Computed values

Within r2SCAN, interstitial hydrogen impurity in an asymmetric Σ75 coincidence boundary of fcc copper, (3 -4 0)/(2 -11 10), 52.2° (site no. 2 of 151 in order of increasing energy from a machine-learning potential, 1.04 solutes per nm²) (remark: not checked against measurements) is found to have an E_seg relative to the most stable site in bulk Cu (negative if bound) of -0.25 eV.